At the r²SCAN level, CuAu8 (301) in I4/mmm (slab: large) shows a meta-GGA (r2SCAN) adsorption energy for *H of -0.03 eV, an OOH adsorption energy (r2SCAN) of 3.951 eV and a r²SCAN adsorption energy difference ΔE_H − ΔE_OOH of -3.98 eV.
At the r²SCAN level, Mn4SiP (114) in Pnma shows a meta-GGA (r2SCAN) adsorption energy for *H of -0.92 eV, a meta-GGA (r2SCAN) adsorption energy for *N of -1.27 eV and a r²SCAN adsorption energy difference ΔE_H* − ΔE_N* of 0.355 eV.
According to r²SCAN, Fe2CoGa4 (001) in C2/m has a meta-GGA (r2SCAN) adsorption energy for *H of -0.42 eV, a NH2 adsorption energy (r2SCAN) of -0.80 eV and a r²SCAN adsorption energy difference ΔE_H − ΔE_NH2 of 0.38 eV.
According to r²SCAN, FeNiCuGe2 (0001) in P3m1 (slab: large) has a meta-GGA (r2SCAN) adsorption energy for *H of 0.39 eV.
According to r²SCAN, Fe2MnAl (112) in I4/mmm has a meta-GGA (r2SCAN) adsorption energy for *H of -0.90 eV, a meta-GGA (r2SCAN) adsorption energy for *S of -2.25 eV and a r²SCAN adsorption energy difference ΔE_H* − ΔE_S* of 1.35 eV.
At the r²SCAN level, Hf3Nb2Ga3 in P63/mcm (remark: −1.58 eV and −1.28 eV on other faces) shows a meta-GGA (r2SCAN) adsorption energy for *H of -1.30 eV.
According to r²SCAN, W2Si in I4/mcm (slab: large) has a meta-GGA (r2SCAN) adsorption energy for *H of -0.96 eV.
At the r²SCAN level, Ti2ZnN in Cmcm shows a meta-GGA (r2SCAN) adsorption energy for *H of -0.70 eV.
According to r²SCAN, HfPdAu2 (021) in Pmmn (slab: large) has a meta-GGA (r2SCAN) adsorption energy for *H of -0.44 eV, a meta-GGA (r2SCAN) adsorption energy for *N of 0.07 eV and a r²SCAN adsorption energy difference ΔE_H* − ΔE_N* of -0.51 eV.
According to r²SCAN, μ-Ta7Co6 (0001) has a meta-GGA (r2SCAN) adsorption energy for *H of -1.198 eV.
At the r²SCAN level, Ta2GeC (0001) in P63/mmc shows a meta-GGA (r2SCAN) adsorption energy for *H of -1.21 eV.
According to r²SCAN, the (010) surface of Ti2MoC3 in Pnma has a meta-GGA (r2SCAN) adsorption energy for *H of -0.04 eV, an OH adsorption energy (r2SCAN) of -0.318 eV and a r²SCAN adsorption energy difference ΔE_H − ΔE_OH of 0.28 eV.
At the r²SCAN level, the (10-12) surface of HfNb2C3 in P-3m1 shows a meta-GGA (r2SCAN) adsorption energy for *H of 0.003 eV.
At the r²SCAN level, the (11-20) surface of CaYCuAs2 in P63mc shows a meta-GGA (r2SCAN) adsorption energy for *H of -0.14 eV, a CH3 adsorption energy (r2SCAN) of 0.62 eV and a r²SCAN adsorption energy difference ΔE_H − ΔE_CH3 of -0.77 eV.
According to r²SCAN, TiPtGa (0001) in P63/mmc has a meta-GGA (r2SCAN) adsorption energy for *H of -0.16 eV, a meta-GGA (r2SCAN) adsorption energy for *S of -2.032 eV and a r²SCAN adsorption energy difference ΔE_H* − ΔE_S* of 1.87 eV.
At the r²SCAN level, ζ-Ti4N3 (10-17) shows a meta-GGA (r2SCAN) adsorption energy for *H of -1.44 eV.
According to r²SCAN, the (110) surface of YAg2In in Fm-3m has a meta-GGA (r2SCAN) adsorption energy for *H of -0.774 eV, a CO adsorption energy (r2SCAN) of -1.75 eV and a r²SCAN adsorption energy difference ΔE_H − ΔE_CO of 0.98 eV.
According to r²SCAN, the (121) surface of perovskite calcium ferrate(IV) in Pnma has a meta-GGA (r2SCAN) adsorption energy for *H of -1.747 eV.
At the r²SCAN level, Zr6Rh7Ga16 in Fm-3m (remark: −0.89 eV on another face) shows a meta-GGA (r2SCAN) adsorption energy for *H of -1.60 eV.
At the r²SCAN level, the (111) surface of TaWB2 in Amm2 shows a meta-GGA (r2SCAN) adsorption energy for *H of -0.39 eV, a meta-GGA (r2SCAN) adsorption energy for *S of -2.62 eV and a r²SCAN adsorption energy difference ΔE_H* − ΔE_S* of 2.22 eV.
At the r²SCAN level, LiCoN (100) in Pnma shows a meta-GGA (r2SCAN) adsorption energy for *H of 0.23 eV.
According to r²SCAN, BaMn2O3 (010) in Immm has a meta-GGA (r2SCAN) adsorption energy for *H of 0.553 eV, a CO adsorption energy (r2SCAN) of -0.35 eV and a r²SCAN adsorption energy difference ΔE_H − ΔE_CO of 0.91 eV.
At the r²SCAN level, CaPd5Ge2 (001) in I4/mmm (slab: large) shows a meta-GGA (r2SCAN) adsorption energy for *H of -0.14 eV, a meta-GGA (r2SCAN) adsorption energy for *S of -0.052 eV and a r²SCAN adsorption energy difference ΔE_H* − ΔE_S* of -0.09 eV.
At the r²SCAN level, the (101) surface of gamma-TiAl in P4/mmm shows a meta-GGA (r2SCAN) adsorption energy for *H of -1.01 eV.